First-principles data

[r2SCAN+rVV10] clean 2×1-reconstructed Si(001) surface, band of the bend of GeH bonded to three Si (2 modes per cell) at the reacting site after the step AsH3(g) → AsH2* + H* (at neighbouring atoms of two dimers in one row (bare Si and bare Ge)), 2.4 nm² surface cell (remark: the product may have lower forms): harmonic wavenumber (intensity-weighted mean) = 555 cm-1, harmonic wavenumber with D in place of H = 395 cm-1
[LC-ωPBE-D3(BJ)/SMD//B3LYP-D4] aqueous cleavage of the Hf-N bond of Hf(NH2)3-NHHf(NH2)3 (a cluster model of a nitrogen-rich nitride of Hf) by F⁻, pathway with the entering group first bound to the metal, at 1 M etchant with 3 more explicit waters (remark: this method missed its lab check; the metal has fewer neighbors than in many solids, so may react far more easily than its film; the metal may hold too few waters; ωB97M-V's barriers on metals are below measured ones; forms with a further bridge, which can be much lower, were left out): Gibbs energy barrier at 25 °C (largest rise from the reactants or any minimum reached first) = 34.4 kJ/mol, log10 of the Eyring rate per bond in s⁻¹ (25 °C, 1 mol/L of etchant) = 6.8
[PBE0-D3(BJ)/SMD//B3LYP-D4] neutral aqueous hydrolysis of SiH(GeH₃)F–GeH₃ (a cluster mimicking SiGe) at the Si–Ge bond, extra explicit H2O: 3, medium: pure water, mechanism: associative (remark: this method missed its lab check; ωB97M-V's barriers for Ge and SiGe are far above those from measured etch rates): Gibbs energy barrier at 25 °C (largest rise from the reactants or any minimum reached first) = 72.9 kJ/mol, log10 of the Eyring rate per bond in s⁻¹ (25 °C, in pure water) = 0.0
[HSE06 ΔSCF on r2SCAN+rVV10 geometries] pristine α-Al₂O₃(0001), surface Al atom (bonded to H and 3 O; 0.6 Å above the adsorbate-free surface's top heavy atom) beside reacted trisilylamine (split into H8NSi3 (on Al and O) and H (on Al)), at a coverage of 0.73/nm² (remark: its lab check passed, but had no case like this; other products may be lower): core-level Al 2p3/2 binding-energy shift (relative to the substrate's own line) = -1.02 eV
[PBEsol on r2SCAN geometries] amorphous HfO₂ sandwiched between TiN(001) electrodes, mean line of the regular N atoms inside the electrode in a stack (remark: one small model of the interface; the stack has a lower, rebuilt form): standard deviation over atoms of the initial-state N 1s shift = 0.05 eV
[r2SCAN+rVV10] H₂O₂ on Si₀.₅Ge₀.₅(100) with Si–OH and Ge–H on every dimer, arranged on alternate sides of the row, coverage 0.82 per nm², reacted: split into O (on Si), OH (on Si) and OH2 (with OH from the surface, unbound), 1 O-O and 1 O-H bonds opened (remark: not checked against measurements; one random arrangement of the alloy; other products may be lower): reactive adsorption energy from the gas (negative if exothermic) = -5.76 eV
[transition-state theory on HSE06-D3(BJ)//r2SCAN+rVV10] amorphous SiO2 with 4.1 OH per nm², reaction O-H* + MoO2Cl2 → O-MoO2Cl* + HCl at a full inhibitor layer of methanesulfonic acid (bound by MeSO3H + OH* → CH3SO3* + H2O; 3.4 per nm²), less one molecule per cell,, 1.45 nm² cell, gas at 10 Pa (remark: not checked against measurements; one patch of a glass that a learned potential made; the slab has a lower form; with estimated vibrations): log10 of the net rate per site in s⁻¹, ignoring competing reactions (250 °C) = -3.3, log10 of the net rate per site in s⁻¹, ignoring competing reactions (400 °C) = -2.8, log10 of the net rate per site in s⁻¹, ignoring competing reactions (550 °C) = -2.5
[ωB97M-V//ωB97X-D3(BJ)] gas-phase ion-pair dissociation e⁻ + OsO₂Cl₂ → OsOCl₂⁺ + O⁻ + e⁻ (remark: not checked against measurements): thermochemical threshold energy at 0 K = 12.27 eV
[r2SCAN] a-In–Ga–Zn–O with cation ratio In:Ga:Zn = 2:1:1, In atom (bonded to 6 O; to 5 O without the defect; 3.80 Å from the defect) at interstitial H (charge -1; as H on metal; nearest metals In at 1.7 Å, In at 2.1 Å, Zn at 2.5 Å, In at 3.2 Å and In at 3.4 Å) (remark: not checked against measurements; a learned potential made the glass; usually not the lowest form at this charge; includes a lasting rearrangement of the glass; without the cell's charged background, about 0.2 eV higher per unit of positive charge; with the core hole its sign may differ): initial-state In 1s binding-energy shift (relative to its element's mean in the defect-free film) = -0.50 eV, initial-state In 1s binding-energy shift (relative to the same atom without the defect) = -0.19 eV
[B3LYP-D4/C-PCM] intermediate in the aqueous cleavage of the Zn-O bond of Zn(OH)(H2O)2-OZn(OH)(H2O)2 (a cluster model of an oxide of In, Ga, Zn or Sn, such as IGZO or ITO) by F⁻, 3 further explicit waters, etchant at 1 mol/L, a path on which the metal first binds the new group; at this point: with the bond whole and a new group other than water on the metal: Zn-O distance (bond to the leaving group) = 2.002 Å, Zn-F distance (new bond) = 1.929 Å, angle between the new bond and the bond to the leaving group = 113 degrees
[LAK on r2SCAN geometries] a-In–Ga–Zn–O with cation ratio In:Ga:Zn = 1:3:6, O atom (bonded to 1 In, 2 Ga and 1 Zn at 1.81 to 2.32 Å), quenched, defect-free, sample ID 2 (remark: such values missed their lab check; a learned potential made the glass): quadrupole coupling C_Q of ¹⁷O = -4.03 MHz
[HSE06 + a hydrogenic model with r2SCAN's band mass] zinc-blende indium(III) arsenide, Au at an interstitial site (Auᵢ) (remark: a lower state may be missing; spin-orbit coupling matters here, and is left out; less sure for a partly filled d or f shell; this method missed its lab check): transition level above valence band (+1/0) = 0.43 eV, transition level below conduction band (+1/0) = 0.00 eV
[ωB97M-V/SMD//B3LYP-D4] the aqueous cleavage of the Si-N bond of Si(OH)3-NHSiF3 (a cluster model of silicon nitride) by acid hydrolysis with H3O⁺, 3 further explicit waters, etchant at 1 mol/L, associative path (remark: this method missed its lab check; probably too high, as the hydronium must stay beside the bond): electronic energy of the reactant complex relative to the separated reactants = -39.4 kJ/mol, electronic energy of the first transition state relative to the separated reactants (Si-O forms) = 12.5 kJ/mol, electronic energy of the intermediate relative to the separated reactants (adduct) = -29.0 kJ/mol, electronic energy of the second transition state relative to the separated reactants (Si-N breaks and H transfer) = -12.0 kJ/mol, electronic energy of the product complex relative to the separated reactants = -61.1 kJ/mol
[HSE06-D3(BJ)//r2SCAN+rVV10] AlN(10-10), with one F on each top Al and one H on each top N, etch step *AlF + *NH + HCl(g) → *AlF-Cl + *NH-H (HCl splitting its H-Cl bond over AlF and NH), 0.93 nm² cell (remark: not checked against measurements; other bonds change too): reaction energy (from the separated reactants to the product, at the best site found) = 1.40 eV
[r2SCAN] Ni substituting for Si at the Σ11 (113)[1-10] symmetric tilt grain boundary in fluorite CoSi2, 2.13 solute atoms per nm²: shortest Ni-Si distance = 2.15 Å, shortest Ni-Co distance = 2.34 Å, expansion normal to the boundary, relative to the clean one = -0.04 Å
[r2SCAN+rVV10] NH₂/NH-terminated amorphous Si₃N₄ (4.3 NH₂/nm², 4.3 NH/nm²), reaction NH2* + OctSH → C8H17S* + NH3 (OctSH = 1-octanethiol), surface cell area 2.33 nm² (remark: its edge-sharing tetrahedra may be unusually reactive; one patch of a glass that a learned potential made; the slab has a lower form): length of the new Si-S bond in the product = 2.16 Å
[r2SCAN] a-In–Ga–Zn–O with cation ratio In:Ga:Zn = 4:2:3, O atom (neighbours In at 2.07 Å (which has 5 O), In at 2.09 Å (4 O), In at 2.20 Å (6 O); 2.55 Å from the defect) at an O vacancy holding one H (charge +1; as H on metal; the missing O was bonded to 3 In; nearest metals In at 2.1 Å, In at 2.2 Å, In at 2.4 Å, In at 3.1 Å and In at 3.2 Å) (remark: not checked against measurements; a learned potential made the glass; without the cell's charged background, about 0.2 eV higher per unit of positive charge; with the core hole its sign may differ): initial-state O 1s binding-energy shift (relative to its element's mean in the defect-free film) = 0.19 eV, initial-state O 1s binding-energy shift (relative to the same atom without the defect) = 0.38 eV
[ωB97M(2)//PBE0-D3(BJ)] gas-phase reaction IrCp(CO)(PEt3) → IrCp(PEt3) + CO (remark: not checked against measurements; a species has a lower, rearranged form): bond dissociation enthalpy at 298 K = 318.3 kJ/mol
[PBE0-D3(BJ)//ωB97X-D3(BJ)] the gas-phase dissociative electron attachment e⁻ + (CF3)2C=CH2 → CF3CCH2⁻ + CF3, parent molecule: hexafluoroisobutene (remark: not checked against measurements): thermochemical threshold energy at 0 K = 2.59 eV
[CCSD(T)//PBE0-D3(BJ)] gas-phase reaction B(NMe2)(OH)2 → B(OH)2 + NMe2 (remark: not checked against measurements): bond dissociation enthalpy at 298 K = 488.6 kJ/mol
[HSE06-D3//r2SCAN+rVV10] SiMe4 adsorbed on fluorinated monoclinic ZrO2(-111), with 18.0 F per nm², molecular adsorbate, areal density 0.75 nm⁻² (remark: not checked against measurements; the surface is metastable, as it has a lower form): adsorption energy (negative if bound) = -0.52 eV
[r2SCAN] Al vacancy on Al/Mo-terminated A15 Mo3Al(100), ideal bulk truncation, energetically most favorable termination (remark: not checked against measurements; a lower path may exist; may include the magnetism of the slab's underside; uses lower magnetic states in which it wasn't relaxed; this ideal face wouldn't be stable in equilibrium): Vineyard attempt frequency (along the faster of two perpendicular surface axes) = 860 THz, magnitude of the saddle's imaginary frequency (along the faster of two perpendicular surface axes) = 1.5 THz
[r2SCAN-D4//PBE0-D3(BJ)] the gas-phase reaction InEt3 + H2O → InEt2(OH) + C2H6 (remark: not checked against measurements): reaction enthalpy at 298 K = -88.4 kJ/mol
[RPBE//rev-vdW-DF2] elementary step CH₂CH* + * → C₂H₂* + H* on NiSi₂(111) with Si termination: activation barrier from the adsorbed reactant = 1.61 eV
[r2SCAN+rVV10] M-phase (P21/c) HfO₂ (-111) film with 5 layers of metal ions and vacuum on both sides, 5 H₂O adsorbed on each surface per 44 Å² cell (remark: not checked against measurements): mean bond length of OH bound to 2 cations (at the surface) = 2.16 Å, mean Bader charge of OH bound to 2 cations (at the surface) = -0.69 e, mean Bader charge of H2O bound to no cations (at the surface) = 0.00 e, mean bond length of H2O bound to 1 cation (at the surface) = 2.32 Å, mean Bader charge of H2O bound to 1 cation (at the surface) = 0.01 e
[r2SCAN] Cu substituting for Al at the non-ground-state (metastable) Σ5 (310)[001] symmetric tilt boundary in θ-CuAl₂, Al site at 1.3 Å from the GB plane, 1 antisite/0.91 nm² (remark: not checked against measurements): segregation energy from a substitutional site in bulk CuAl2 (negative if bound) = -0.48 eV
[ωB97M-V/SMD//B3LYP-D4] Ge-Ge bond cleavage by aqueous HF in the GeH(GeH₃)(SiH₃)-GeH₃ cluster model of SiGe, explicit solvation by 3 extra waters, 1 molar etchant, direct channel, not via an adduct (remark: this method missed its lab check; the change with temperature is unreliable; ωB97M-V's barriers for Ge and SiGe are far above those from measured etch rates): Gibbs energy barrier at 80 °C (largest rise from the reactants or any minimum reached first) = 174.3 kJ/mol, log10 of the Eyring rate per bond in s⁻¹ (80 °C, 1 mol/L of etchant) = -12.9
[r2SCAN ΔSCF] a-In–Ga–Zn–O with cation ratio In:Ga:Zn = 3:2:1, O atom (neighbours Ga at 1.82 Å (which has 4 O), In at 2.04 Å (4 O), In at 2.18 Å (5 O); 2.54 Å from the defect) at an O vacancy holding one H (charge +1; as H on metal; the missing O was bonded to 3 In and 1 Ga; nearest metals In at 1.9 Å, In at 2.2 Å, In at 2.6 Å, Ga at 2.7 Å and In at 3.8 Å) (remark: not checked against measurements; a learned potential made the glass; without the cell's charged background, about 0.2 eV higher per unit of positive charge): core-level O 1s binding-energy shift (relative to its element's mean in the defect-free film) = 0.51 eV
[rev-vdW-DF2] the reaction Rh(cod)(Cp)* → Rh(Cp)* + cod* on Rh(111), cod: 1,5-cyclooctadiene (remark: DFT didn't follow the whole path): Rh-C distance in the transition state (breaking bond) = 2.22 Å, magnitude of the transition state's imaginary frequency (rigid slab) = 199 cm-1, net Bader charge on the adsorbate in the transition state = 0.29 e, zero-point correction to the forward barrier = -0.16 eV
[r2SCAN+rVV10] amorphous Si₄₀O₄₀N₁₈C₁₀H₁₄ cell representing SiOCN with 11 at.% H, reaction Si-O + H2 → Si-H + H-O of one molecule with one Si-O bond, at the saddle point for cleaving one typical 1.62 Å bond of a 120° Si–O–Si bridge, attacked Si center with 3 O and 1 N ligands, leaving O linked to 2 Si (remark: the glass is a bond-switching model; the attacked bond doesn't fully break): Bader charge of the attacked Si = 3.18 e, Bader charge of the leaving O = -1.56 e, Bader charge of the molecule's attacking H = -0.61 e, Bader charge of the transferred H = 0.58 e
[PBE0-D3(BJ)] gas-phase reaction B(tBu)Cl2 → BHCl2 + Me2C=CH2: magnitude of the transition state's imaginary frequency = 561 cm-1, C-H distance in the transition state (breaking bond) = 1.679 Å, B-C distance in the transition state (breaking bond) = 1.810 Å, B-H distance in the transition state (forming bond) = 1.237 Å
[optB88-vdW//rev-vdW-DF2] the reaction Ni(acac)2* → Ni(CH3C(O)CHC(CH2)O)(acac)* + H* on Ni/Si-terminated NiSi(111) precovered with 2.6 H per nm², 1.54 nm² cell, acac: acetylacetonate (remark: the same calculation in rev-vdW-DF2 missed its lab check on clean surfaces' barriers): energy of the transition state relative to the gas-phase reactant = -1.22 eV, energy of the transition state less that on the clean surface, both relative to the gas = 0.79 eV